Q: What does SCAN give for Au_Ti in L12 Pt3Ti [No. 221] (25% Au doping)?
A: The average DOS within approximately ±0.4 eV of the Fermi level is 0.547 states/eV per atom.

Q: What does hybrid DFT (HSE06) give for Sn2Au3Mg8 [No. 65]?
A: The average DOS within approximately ±0.4 eV of the Fermi level is 0.250 states/eV per atom.

Task: estimate the DFT (PBEsol) result for neutral Y_i in InAu2Y2 [No. 127] (30-atom simulation cell).
Answer: average DOS within approximately ±0.4 eV of the Fermi level 0.579 states/eV per atom

Q: What does r2SCAN+rVV10 give for Cu5Co5Ru2 [No. 156]?
A: The average DOS within approximately ±0.4 eV of the Fermi level is 0.689 states/eV per atom, the spin polarisation near the Fermi level is -20.04 % and the maximum site-projected spin moment is 1.926 μB.

Task: estimate the r2SCAN+D3(BJ) result for In substituting for Ge in Cu2ZnGeS2Te2 [Fmm2] (1 in 4).
Answer: average DOS within approximately ±0.4 eV of the Fermi level 0.171 states/eV per atom

Q: What does DFT (PBEsol) give for neutral Va_Al (14-fold site) in Al2CuNiRu2 [No. 99] (24-atom simulation cell)?
A: The average DOS within approximately ±0.4 eV of the Fermi level is 1.003 states/eV per atom.

Task: estimate the DFT (PBEsol) result for Mn_Cu in GaCuZr [No. 62] (1 in every 8 substituted).
Answer: average DOS within approximately ±0.4 eV of the Fermi level 0.692 states/eV per atom, spin polarisation near the Fermi level 1.99 % and maximum site-projected spin moment 1.864 μB

Q: What does DFT (PBEsol) give for neutral O_i in TaHf5C2 [No. 156] (32-atom simulation cell)?
A: The average DOS within approximately ±0.4 eV of the Fermi level is 0.652 states/eV per atom.

Q: What does HSEsol give for Sn6InCu3Au2 [No. 8]?
A: The average DOS within approximately ±0.4 eV of the Fermi level is 0.298 states/eV per atom.

Task: estimate the hybrid DFT (HSE06) result for SmZn2Al2 [I4/mmm] (remark: not the ground state).
Answer: average DOS within approximately ±0.4 eV of the Fermi level 0.536 states/eV per atom, spin polarisation near the Fermi level 42.96 % and maximum site-projected spin moment 5.796 μB

Task: estimate the r2SCAN+rVV10 result for neutral Fe_Ti (site 3 of 3) in FeTi5N6 [No. 12] (36-atom simulation cell) (remark: not the ground state).
Answer: average DOS within approximately ±0.4 eV of the Fermi level 0.386 states/eV per atom, spin polarisation near the Fermi level -20.13 %, cell spin magnetic moment 15.52 μB and maximum site-projected spin moment 3.429 μB

Task: estimate the r2SCAN+SOC result for W_Ta in TaZr3Si2 [No. 42] (1 in every 6 substituted).
Answer: average DOS within approximately ±0.4 eV of the Fermi level 0.446 states/eV per atom